Simulation summary

[a search for surface states (r²SCAN)] SrMg₂Sb₂ (space group P-3m1), face: (1 0 1), atoms: as cut: calculated total in-gap energy width of surface states = 0.00 eV, calculated band gap narrowing due to occupied surface states = 0.00 eV, calculated extent of unoccupied surface states into the band gap = 0.00 eV
[r2SCAN meta-GGA] Gd₂CoSn₆ (space group Cmmm): volumetric mass density = 8.19 g/cm^3, decomposition energy (negative if stable) = 15 meV/atom, cohesive energy (E_coh) = 3.99 eV per atom, N(EF) = 0.43 per eV per atom
[r²SCAN+rVV10] Ba₂ZnTeO₆ (space group C2/m): volumetric mass density = 6.71 g/cm^3, decomposition energy (negative if stable) = 8 meV/atom, cohesive energy (E_coh) = 4.86 eV per atom
[HSE06 hybrid DFT] LaNb₃O₉ (space group Cmcm): calculated E_gap = 3.97 eV; vs experiment: LaNb3O9 (perovskite): band gap = 3.22 eV
[r²SCAN+rVV10] Cd₄GeSe₆ (space group Cc): formation enthalpy = -0.61 eV per atom
[r2SCAN meta-GGA] Sc₇In₈RuF₄₈ (space group R-3): compression modulus = 16 GPa
[r²SCANh] In₈Ga₁₆Al₇SbO₄₈ (space group C2): calculated E_gap = 1.79 eV
[r2SCAN meta-GGA] AgGaAl₂ (space group R-3m): shear modulus G = 31 GPa, Young's modulus = 83 GPa
[r2SCAN meta-GGA] Y₄As₃S (space group I4/mmm), (100) slab: WF = 3.22 eV
[r2SCAN meta-GGA] Lu₁₁Y₁₂ZrO₂₆(O₂)₁₁ (space group P1) (remark: the magnetic order is undecided): maximum local magnetic moment = 0.44 μB, magnetisation μ0M = 0.01 T, E(lowest non-FM order) − E(FM) = 0.0 meV per magnetic atom
[r2SCAN meta-GGA] GaTi₃N₂ (space group P6₃/mmc): volume = 11.8 Å3/atom
[r²SCAN+U] Mn2SiO4 (space group Pnma), (100) surface: valence band maximum below the vacuum level = 4.52 eV
[HSEsol] Sc₂₃MoSe₂₄S₂₄ (space group P1): formation enthalpy = -1.65 eV per atom
[the RPA on formation and cohesion (on r²SCAN's orbitals)] eta-Ta₂N₃: RPA energy of formation ΔEf = -1.11 eV per atom, cohesive energy E_coh from ACFDT-RPA = 7.20 eV per atom
[rev-vdW-DF2] tetradymite-type Sb₂Te₂Se: volumetric mass density = 5.72 g/cm^3, decomposition energy (negative if stable) = 25 meV/atom
[PET-MAD, in a cluster expansion on structures that the potential relaxed and DFT didn't] MgBeSe₂ (space group I-42d), pair: Be Mg: order–disorder temperature TOD from a cluster expansion (CE) of ML-potential energies = 700 K, complete disordering temperature (MLIP-based cluster expansion) = 730 K, antisite fraction at 1000 K from an MLIP-based cluster expansion = 49.9 %, energy of ordering from the cluster expansion of a machine-learned force field = 21 meV/atom
[HSE06 hybrid DFT] monoclinic Cu2GeS3 (space group Cc): volume = 18.6 Å3/atom
[a learned potential (on structures that it relaxed and DFT didn't)] wolframite-type ScNbO4 (space group P2/c), ion: O, by: vacancy, directions: 1: ML-potential V_O hopping barrier E_mig for the easiest percolating pathway = 1.06 eV
[r²SCANh] Mg₁₅PdS₁₆ (space group Im-3m): calculated E_gap = 1.72 eV
[r2SCAN meta-GGA] Hf₆C₅ (space group C2/m), nickel interstitial: binding energy of an extra nickel atom to the host lattice = -2.05 eV, relaxation volume of one Ni interstitial = 9.7 Å^3, change in the cell's net magnetic moment due to a single nickel interstitial = 0.00 μB
[r2SCAN meta-GGA] Ag₃NbSe₄ (space group P-43m): net magnetization = 0.00 μB/atom
[r2SCAN meta-GGA] zinc thiogallate (space group P-42m), neutral sulfur-site vacancy: vacancy-induced change in total magnetic moment = 0.00 μB
[r²SCAN+rVV10] ScCo₃C (space group Pm-3m), (111) slab: WF = 4.32 eV
[the study of a defect (r²SCAN+rVV10, against HSE06's band edges, with one trapped carrier's self-interaction removed)] ordered Cd₀.₂Zn₀.₈Te (space group P3m1), substitutional silver impurity at the zinc site: E_f(defect) at EF = (EV + EC)/2 for the most favorable chemical potentials = -0.15 eV
[r²SCAN+D4] SiAs₄Te₇ (space group P-3m1): net magnetization = 0.00 μB/atom
[r2SCAN meta-GGA] Mg7HgCd8Te4Se12 (space group P1), (012) surface: specific surface energy = 0.38 J m-2
[G0W0@r²SCAN] yttrium indium oxide (space group R-3), start: r²SCAN: smallest direct quasiparticle gap from G0W0 on top of r2SCAN = 5.37 eV, energy difference between the lowest direct and fundamental quasiparticle gaps (G₀W₀, r²SCAN starting point) = 0.31 eV
[r2SCAN meta-GGA] Y₂Pt₃Cu (space group P6₃/mmc), (10-12) slab: WF = 3.12 eV
[r2SCAN meta-GGA] KLuGe₂O₆ (space group C2/c): calculated E_gap = 4.08 eV
[r2SCAN meta-GGA] Bi₇O₅F₁₁ (space group C2), (310) slab: specific surface energy = 0.46 J m-2
[HSE06+D3] GeAs2Se4 (space group R-3m): calculated lowest direct bandgap = 0.71 eV, calculated SOC-corrected band gap = 0.65 eV, volumetric mass density = 5.93 g/cm^3, decomposition energy (negative if stable) = 56 meV/atom
[r2SCAN meta-GGA] ScCo47Ga16 (space group Fmm2): formation enthalpy = -0.10 eV per atom